{"compound": "reaction Ni(CH2CHCH2)(Cp)* → Ni(CH2CCH2)(Cp)* + H* on Si-terminated NiSi2(111) precovered with 5.2 I per nm²", "system": "1.15 nm² of surface per periodic cell", "method": "optB88-vdW//rev-vdW-DF2", "remark": "the same calculation in rev-vdW-DF2 missed its lab check on clean surfaces' barriers", "E_a from the adsorbed reactant [eV]": 1.12}
{"compound": "hydroxylated (101) face of α-cristobalite SiO2 with 4.9 OH nm⁻² present as single silanols", "system": "band of the O-C stretch of CH3 bonded to O (the 2nd highest in wavenumber of 3 such; one mode per cell) at the reacting site before the step O-Hf(OMe)3* + H2S → O-Hf(OMe)2(SH)* + MeOH (earlier: Hf(OMe)4 monomer binds at O-H and loses OMe as MeOH), cell covering 1.6 square nanometres", "method": "rev-vdW-DF2", "remark": "not checked against measurements", "absolute IR intensity A per cell (E-field perpendicular to the surface) [km/mol]": 31}